Computed values

Task: estimate the HSE06 with spin-orbit coupling result for BaSn<sub>2</sub> (space group P-3m1).
Answer: SOC-included electronic gap at the HSE06 level 0.00 eV and signed inversion gap at the HSE06 level (positive if normal, negative if inverted) -1.50 eV

Task: estimate the r²SCAN+rVV10 result for Ag<sub>2</sub>TeO<sub>2</sub> (space group P321).
Answer: net magnetization 0.00 μ_B/atom